Computed values

Sc11Ga20NbO48 (F222)
functional: r2SCAN meta-GGA
formation enthalpy: -2.7 eV atom⁻¹

KNa2GdI6 (R3)
functional: r²SCAN+rVV10
volume: 41 Å³ per atom

alpha-PbO2-type germanium dioxide
functional: r2SCAN meta-GGA
elongation of the Wulff polyhedron: 1.019
particle flatness (Wulff model): 1.16
area fraction of the dominant facet family in the Wulff shape: 31 %
weighted surface energy of the Wulff shape: 1.41 J m-2
formation energy E$_f$ of 5 nm NPs: -1.680 eV atom⁻¹
ECS sphericity: 0.95

monoclinic Co$_{16}$Ge$_7$O$_{32}$Zn (Cm)
functional: HSE06 hybrid DFT
maximum atomic magnetic moment μ$_{max}$: 2.99 μ_B
saturation magnetic polarisation J$_s$: 1.01 T
energy advantage of parallel spin alignment over the best alternative arrangement: 2 meV per magnetic atom